According to a mean-field microkinetic model on RPBE//rev-vdW-DF2 (worse than guessing on published processes), thermal atomic layer deposition of Mo3Si from MoCl5 followed by SiH3Cl on the Si-terminated Mo3Si(110) surface (doses: 10 Pa for 2 s then 100 Pa for 10 s, with 5 s purges) (remark: this model missed its lab check; some by-products' volatility is assumed; etching; that may be false, as this functional puts deposition too far uphill; the amount may depend on the film's assumed reach; etching may be this functional's error) has a net growth per cycle (GPC) of Mo at 200 °C of -0.52 atoms/nm² and a net growth per cycle (GPC) of Si at 200 °C of -0.17 atoms/nm².

According to a mean-field microkinetic model on rev-vdW-DF2 (worse than guessing on published processes), thermal ALD of Mo on Mo(111) from MoO2Cl2, then H2 (doses: 10 Pa for 2 s then 100 Pa for 10 s, with 5 s purges) (remark: this model missed its lab check; a real surface may go on oxidising; self-limited growth, with solid MoO2 favoured) has a net growth per cycle (GPC) of Mo at 200 °C of 0.19 atoms/nm² and a net growth per cycle (GPC) of Mo at 300 °C of 0.38 atoms/nm².

According to a mean-field microkinetic model on optB88-vdW//rev-vdW-DF2 (worse than guessing on published processes), thermal ALD of Mo5Si3 on Si-terminated Mo5Si3(110) from MoCl5, then SiH3Cl (doses: 10 Pa for 2 s then 100 Pa for 10 s, with 5 s purges) (remark: this model missed its lab check; some by-products' volatility is assumed; no growth of Mo5Si3; that may be false, as this functional puts deposition too far uphill; the amount may depend on the film's assumed reach) has a net growth per cycle (GPC) of Mo at 200 °C of 0.00 atoms/nm², a net growth per cycle (GPC) of Si at 200 °C of 0.00 atoms/nm², a net growth per cycle (GPC) of Mo at 300 °C of 0.00 atoms/nm², a net growth per cycle (GPC) of Si at 300 °C of 0.00 atoms/nm², a net growth per cycle (GPC) of Mo at 400 °C of 0.00 atoms/nm² and a net growth per cycle (GPC) of Si at 400 °C of 0.00 atoms/nm².

According to a mean-field microkinetic model on RPBE//rev-vdW-DF2 (worse than guessing on published processes), MoSi2 thermal ALD with an ABC sequence of MoCl5, SiHCl3 and H2 on Si-terminated hexagonal MoSi2(10-11) (doses: 10 Pa for 2 s then 100 Pa for 10 s then 100 Pa for 10 s, with 5 s purges) (remark: this model missed its lab check; some by-products' volatility is assumed; saturation is unsure, as dense layers rebuild the surface; etching; that may be false, as this functional puts deposition too far uphill) has a net growth per cycle (GPC) of Mo at 300 °C of -0.19 atoms/nm² and a net growth per cycle (GPC) of Si at 300 °C of -0.39 atoms/nm².

At the level of a mean-field microkinetic model on r2SCAN+rVV10//rev-vdW-DF2 (worse than guessing on published processes), Mo2N thermal ALD using MoI4 as the first precursor and (CH3)2NNH2 as the second, on the Mo/N-terminated β-Mo2N(001) substrate (doses: 10 Pa for 2 s then 100 Pa for 10 s, with 5 s purges) (remark: this model missed its lab check; the model lacks some of a nitride's states, so a lack of growth may be false; growth from the precursor alone may be false; saturation is unsure, as dense layers rebuild the surface; no growth of Mo2N; that may be false, as this functional puts deposition too far uphill) shows a net growth per cycle (GPC) of Mo at 200 °C of 0.00 atoms/nm² and a net growth per cycle (GPC) of N at 200 °C of 0.00 atoms/nm².